Simulation summary

Within PBEsol, RuPtO4 (Cmmm) (remark: without LO-TO splitting) is found to have a highest Γ-point phonon frequency of 724 cm⁻¹.
Within LDA, NiAs-type scandium monotelluride ([11-20] axis strained uniaxially by +3%) (remark: doubtful) is found to have an average v<sub>F</sub> of 3.021 10⁵ m/s.